Simulation summary

According to WC, orthorhombic NiNb₅ [Cmmm] has a DOS within ~0.2 eV of E_F of 1.008 states/eV per atom.